## gas-phase protolysis Si(CH3)3(N(CH3)2) + HCl → SiCl(CH3)3 + HN(CH3)2
ωB97X-D3(BJ) results
d(Si-N) for the reacting bond of reactant 1: 1.74 Å
MBO of the reacting Si–N bond in reactant 1: 1.07
Hirshfeld atomic charge on silicon in reactant 1: 0.41 e
H–Cl bond length (reacting bond, second reactant): 1.28 Å
Mayer bond order (MBO) of the reactive H–Cl bond in the second reactant: 0.99

## monoclinic IGZO [P2/m, monoclinic], Sn$_{Ga}$-V$_{O}$, cation-ordered structure, lowest-energy configuration for each charge state
hybrid DFT (HSE06) results
remark: the pair may not be bound; not checked against measurements
change in charged-state formation energy at E$_{F}$ = VBM, q = +3, hydrostatic ΔV/V = -1.5%: 350 meV
change in charged-state formation energy at E$_{F}$ = VBM, q = +3, hydrostatic ΔV/V = +1.5%: -366 meV
ΔE$_{form}$ (-2% biaxial strain, (001) plane, q = +3, E$_{F}$ at VBM): -390 meV
ΔE$_{form}$ (+2% biaxial strain, (001) plane, q = +3, E$_{F}$ at VBM): 198 meV
ΔE$_{f}$ (q = +3, E$_{F}$ = E$_{VBM}$) at -1% strain under uniaxial stress along [100]: -5 meV
ΔE$_{f}$ (q = +3, E$_{F}$ = E$_{VBM}$) at +1% strain under uniaxial stress along [100]: 0 meV

## low-density a-SiO$_{2}$, one Kr atom, single-cell bottleneck in a ring containing 10 silicon and 10 oxygen atoms, center-to-nearest-atom distance 2.87 Å in the pristine glass, closest approach 3.01 Å between Kr and O
transition-state theory on r2SCAN+rVV10 results
remark: not checked against measurements; the glass is a bond-switching model; may hold only below about 10^5 Pa; uncertain by an order of magnitude or more; a real film may be far more permeable
log₁₀ gas permeability in mol·m/(m²·s·Pa), that cell, dilute limit, 25 °C: -14.5

## amorphous InGaZnO_x (In/Ga/Zn molar ratio 2/1/1), O atom (bonded to 1 In, 1 Ga and 1 Zn at 1.94 to 2.10 Å), undefected host, quenched structure no. 1
HSE06 on r2SCAN geometries results
remark: such values missed their lab check; a learned potential made the glass
C_Q(¹⁷O): -2.60 MHz

## OH_ads → H_ads + O_ads on O-precovered Ru(10-15), with 8.9 × 10^14 O atoms/cm² already on the surface, surface cell area 1.35 nm²
optB88-vdW//rev-vdW-DF2 results
remark: the same calculation in rev-vdW-DF2 missed its lab check on clean surfaces' barriers; the layer rearranges into a higher form than its reference, and a lower one may exist; the barrier may be too high, as the path starts above the reactants' lowest state; the search may have missed a lower arrangement of the layer
intrinsic activation energy of the surface step, from the adsorbed reactant: 1.33 eV
transition-state energy relative to the separately adsorbed products: 0.55 eV

## disordered RuO$_{2}$ adlayer on Ru(0001) with surface OH coverage of 3.8 per nm² (model of native RuOx on Ru), tricarbonyl(trimethylenemethane)ruthenium adsorbed on a full inhibitor layer of bis(dimethylamino)dimethylsilane (bound by SiMe2(NMe2)2 + H* → SiC4H12N* + C2H7N; 1.9 per nm²), 1.57 nm² periodic slab, gas held at 10 Pa
transition-state theory on rev-vdW-DF2//r2SCAN+rVV10 results
remark: not checked against measurements; its electronic state is in doubt; one patch of a glass that a learned potential made; with estimated vibrations
log10(equilibrium coverage) of the molecularly adsorbed species at 250 °C, as a fraction of sites and with reactions neglected: -10.0

## Os [P63/mmc], H migration by the interstitial mechanism, no tunneling, direction unspecified
r2SCAN + harmonic transition-state theory results
remark: this method missed its lab check on activation energies
deuterium-to-hydrogen diffusivity ratio at 100 °C: 1.62
deuterium-to-hydrogen diffusivity ratio at 400 °C: 1.02
deuterium-to-hydrogen diffusivity ratio at 800 °C: 0.84

## one copper atom on an unsupported, defect-free monolayer of 1T-PtS$_{2}$, at the top of the penetration barrier
r2SCAN+rVV10 results
ΔE$_{def}$(sheet): 4.64 eV

## reaction Mo((CH3)3CN)2Cl2(g) → Mo(s) + 2 CH3C(CH2)CH3(g) + Cl2(g) + H2(g) + N2(g)
rev-vdW-DF2 results
remark: this method missed its lab check, putting depositions too far uphill
electronic energy of reaction: 4.66 eV
Gibbs free energy of reaction at 200 °C and 1 bar partial pressure of each gas: 1.44 eV
Gibbs free energy of reaction at 300 °C and 1 bar partial pressure of each gas: 0.86 eV
Gibbs free energy of reaction at 400 °C and 1 bar partial pressure of each gas: 0.29 eV

## decomposition of chemisorbed or physisorbed RhF$_{4}$ to surface-bound RhF$_{3}$ and F on Al/Rh-terminated RhAl(110)
RPBE//rev-vdW-DF2 results
remark: further bonds break past the saddle; the top lies below the separated reactants or products
intrinsic activation energy of the surface step, from the adsorbed reactant: 0.22 eV

## Al(CH$_{3}$CH(CH$_{2}$)CH$_{3}$)* on Al/Ir-terminated IrAl(110)
rev-vdW-DF2 results
shortest Al-Ir distance (adsorbate Al, surface Ir): 2.47 Å
shortest bond between an Al atom of the adsorbate and an Al atom of the surface: 2.91 Å
Al–C bond length in the adsorbate: 1.97 Å
longest intra-adsorbate C-C bond length: 1.54 Å

## clean Co(0001), surface Co atom (bonded to 9 Co, and to Cl of the adsorbate; 0.1 Å above the adsorbate-free surface's top heavy atom; one of 3 alike) beside reacted SiMe3Cl (split into C2H6Si (on Co), CH3 (on Co) and Cl (on Co)), adsorption density 1.19 nm⁻²
r2SCAN on r2SCAN+rVV10 geometries results
remark: other products may be lower
ground-state partial charge on Co from Bader analysis: 0.12 e
Bader charge on Co in the core-hole state, including the charge of the hole: 0.00 e
ground-state local spin moment of Co: 1.85 μ_B
Co local spin moment in the core-ionized state: 0.53 μ_B
initial-state ΔBE(Co 2p3/2) range across like atoms (max − min): 0.05 eV

## hydroxylated monoclinic ZrO2(001), with 7.5 bridging OH per nm², reaction O-H* + Zr(NEtMe)4 → O-Zr(NEtMe)3* + HNEtMe (first ligand exchange), 1.07 nm² cell
transition-state theory on ωB97M-V//r2SCAN+rVV10 results
remark: r2SCAN+rVV10 missed its lab check on barriers; crowded by its periodic images; the products lie above the transition state
log10 of the rate constant in s⁻¹ from the adsorbed state at 100 °C: 11.9
log10 of the rate constant in s⁻¹ from the adsorbed state at 200 °C: 12.1

## gallium(III) arsenide, Ni$_{Ga}$ center, q = -1, 2 unpaired spins, without phonon-carrier scattering
r2SCAN + T-matrix and Boltzmann transport results
remark: this method missed its lab check on dopants that give free carriers; the defect's scattering is probably a little low; leaves out scattering by the defect's spin or reorientation
defect density threshold for 10% suppression of κ$_{ph}$ at T = 300 K: 3.6e+18 cm^-3
defect density threshold for 50% suppression of κ$_{ph}$ at T = 300 K: 1e+20 cm^-3

## Cu at the CSL interface of Ru(0001) with two graphene layers, one solute atom per 0.82 nm², matched at 13:16 surface cells, rotated by 13.9°, graphene strained by -1% and -1%
r2SCAN+rVV10 results
remark: not checked against measurements; an idealized interface, with no sites tried inside the graphene
E$_{seg}$ at the most favorable segregation site, relative to a substitutional site in bulk Ru (negative if bound): -1.01 eV

## amorphous In-Ga-Zn oxide (In:Ga:Zn = 1:3:2), Zn atom (bonded to 4 O; 3.07 Å from the defect) at interstitial H (charge -1; as H on metal; nearest metals Zn at 1.7 Å, Zn at 1.7 Å, Zn at 2.4 Å, Zn at 3.1 Å and In at 3.1 Å)
DFT (r2SCAN) results
remark: such values missed their lab check; a learned potential made the glass; usually not the lowest form at this charge
C_Q (e²qQ/h) of ⁶⁷Zn: 20.2 MHz
quadrupolar asymmetry: 0.66

## Si3H8 adsorbed on Si-terminated C49-TiSi2(021) (axes a < c < b)
rev-vdW-DF2 results
remark: an adsorbate has partly split
shortest bond between an Si atom of the adsorbate and an Si atom of the surface: 2.36 Å
shortest Si-Ti distance (adsorbate Si, surface Ti): 2.63 Å
shortest H-Ti distance (adsorbate H, surface Ti): 1.90 Å
shortest H-Si distance (adsorbate H, surface Si): 1.79 Å
maximum Si-H bond length within the adsorbate: 1.73 Å
longest intra-adsorbate Si-Si bond length: 2.92 Å

## bare anatase TiO2(101), ordered monolayer of the thiol C11H24S (R-SH → RS* + H*, R = undecyl, H* on a surface anion), 2.58 molecules per nm², 1 per cell
rev-vdW-DF2 results
remark: this kind of calculation missed its lab check; protons moved, so the layer isn't quite the equation's product
ML thickness (top atom of uncoated substrate to top atom of film, leaving out H): 8.2 Å

## loss of one H atom from adsorbed W(C$_{2}$H$_{5}$)Cl$_{4}$ to the W(110) surface, leaving W(C$_{2}$H$_{4}$)Cl$_{4}$* and H*
optB88-vdW//rev-vdW-DF2 results
remark: this method puts whole depositions too far uphill
reaction energy relative to isolated adsorbed species, without coadsorbate interactions: -0.65 eV

## AlH$_{3}$(N(CH$_{3}$)$_{3}$)* → AlH$_{3}$* + N(CH$_{3}$)$_{3}$* on the Ni(111) surface
harmonic transition-state theory on r2SCAN+rVV10//rev-vdW-DF2 results
remark: the same calculation in rev-vdW-DF2 missed its lab check on barriers; it probably has a faster way to split; no saddle, and the path may rise further
log10 of the forward rate constant in s⁻¹ at 200 °C: -4.2
log10 of the forward rate constant in s⁻¹ at 300 °C: -1.1
log10 of the forward rate constant in s⁻¹ at 400 °C: 1.2
common logarithm of the rate constant of the back reaction in s⁻¹ per site, at 300 °C and unit coverages: 5.4
log10 γ at 300 °C, γ = reaction probability per gas-surface collision: 0.0

## zinc(II) oxide, Li$_{Zn}$-V$_{O}$, charge +1, atom: Zn with 3 O at 1.89 to 1.90 Å, 2.4 Å from the defect
HSE06 ΔSCF on r2SCAN geometries results
remark: such values missed their lab check, which had only other elements
binding-energy shift of the Zn 2p photoemission peak from its position in the defect-free material: 1.48 eV

## amorphous SiBCN with 8% H (modelled as Si28B24N54C8H10), one NH3 molecule, at one cell's bottleneck, centred 1.35 Å from the nearest atom of the undisturbed glass, closest contact N to H 1.63 Å
r2SCAN on r2SCAN+rVV10 geometries results
remark: not checked against measurements; the glass is a bond-switching model; for the intact gas, which may also react with the glass; the gas only turns or shifts at the saddle; the barrier is only a lower bound for its path; a lower path may be missing
permeation activation energy E$_{P}$ (maximum along the most favorable pathway through the glass, measured from the free gas): 0.80 eV
overall diffusion barrier along the optimal minimum-energy path (MEP) through the glass, referenced to the lowest-energy site: 2.41 eV

## amorphous Si3N4 with 4.3 NH2 and 4.3 NH per nm², (cyclopentadienyl)tris(dimethylamido)hafnium adsorbed on a full inhibitor layer of benzenethiol (bound by PhSH + NH2* → C6H5S* + NH3; 3.4 per nm²), 1.16 nm² cell
HSE06-D3(BJ)//r2SCAN+rVV10 results
remark: not checked against measurements; one patch of a glass that a learned potential made; the slab has a lower form
molecular adsorption energy (negative if bound): -0.78 eV

## amorphous Al2SiO5, one Ar atom
r2SCAN+rVV10 results
remark: not checked against measurements; a learned potential made the glass; in some cells counted from a lower form of the glass
median percolation barrier for diffusion through 5 glass cells, each measured from its deepest site: 3.15 eV
diffusion barrier including zero-point energy, from the lowest-energy site to the top of the easiest path through the glass (median over 5 cells): 3.17 eV